DFT results

Q: What does DFT-r2SCAN give for NaRa3RuO6 (space group R-3c, #167)?
A: The mh (∥ ab) is 12 m_0 and the hole effective mass along the c axis is 17 m_0.